Calculated properties

formula, symmetry, system, functional, remark, result
TaHfS₂Se₂, P3m1, -, optB88-vdW, -, density of states within about 0.4 eV of the Fermi level 0.352 states/eV per atom
CuBaP₂O₇, P-1, "neutral vacant O site (Va(O)) (site 6 of 7), 44-atom simulation cell", r2SCAN+D3(BJ), doubtful, calculated widest gap near the Fermi level 3.293 eV
Ga₃Cu₄ScO₈, P2/m, "Cd substitutional on Ga (Cd(Ga)) (site 3 of 3), 1 out of 6", AM05, doubtful: it includes the strain energy of another functional's geometry, substitution energy 3.02 eV
wurtzite AlN, -, "Ru substitutional on Al (Ru(Al)), 1 out of 36", PBEsol, -, substitution energy 6.74 eV
Cu₂Mg₂Ca, P-1, -, LDA, -, density of states within about 0.4 eV of the Fermi level 0.453 states/eV per atom
Hg₂SnCs₂Te₄, C2/m, -, r2SCAN, -, volume 38.8 Å³/atom
L12 Ni₃Pt, Pm-3m, -, OFR2, -, density of states within about 0.4 eV of the Fermi level 1.377 states/eV per atom; largest spin moment on one atom 0.735 μB
TiK₃Cl₆, R-3, -, HSE06, -, calculated band gap 2.81 eV
La2CoPtO6, P21/c, "neutral O vacancy (site 2 of 3), 40-atom cell", r2SCANh, -, calculated widest gap near the Fermi level 2.494 eV; calculated gap between filled and empty levels 2.494 eV; net spin moment of the cell 12 μB; largest spin moment on one atom 2.620 μB
NiRhCaSi₂ (100), I-4m2, film thickness 5.9 Å, LDA, -, density of states within about 0.2 eV of the Fermi level 0.526 states/eV per atom
RbTlS2O8, R32, "V substituting for S, 1 in 8", HSE06, "doubtful: the run may have ended in a false, metastable or unconverged electronic or spin state", calculated widest gap near the Fermi level 3.549 eV; calculated gap between filled and empty levels 0.000 eV; largest spin moment on one atom 0.352 μB
Sb₄Te₃, R-3m, -, B3LYP, doubtful, calculated widest gap near the Fermi level 0.600 eV; calculated gap between filled and empty levels 0.600 eV